Simulation summary

DFT (PBEsol) run on AlMo (C2/m) finished: mean density of states in a window of roughly ±0.2 eV centred on E_F = 0.621 states/eV per atom, Voigt–Reuss–Hill shear modulus = 75.79 GPa, Young's modulus (Voigt–Reuss–Hill average) = 199.5 GPa, Hill-averaged Poisson ratio = 0.316, longitudinal sound velocity v_l (polycrystalline) = 6.440 km s⁻¹, shear sound speed (polycrystalline) = 3.340 km s⁻¹